Computed values

crystal, space group, theory, result
HgCd4STe4, R3m, HSE06 hybrid DFT, volume per atom 33.3 A^3/atom
NiRu₂Al₃, P3̄m1, DFT (PBEsol), "ρ_ab (phonon-limited, 300 K) 3.653 μΩ-cm; phonon-induced electrical resistivity in the c direction at room temperature 4.200 μΩ-cm; λ 0.088; average distance an electron travels between collisions at room temperature 39.79 nm"